DFT results

AuSrAs in No. 187, at 1 GPa / DFT (r2SCAN) / lattice constant a: 4.465 Å / lattice constant c: 12.75 Å / density: 8.136 g/cm³ / mean distance to the nearest neighbour: 2.824 Å / shortest distance from Sr to its first shell of neighbours: 3.312 Å / longest distance from Sr to its first shell of neighbours: 3.377 Å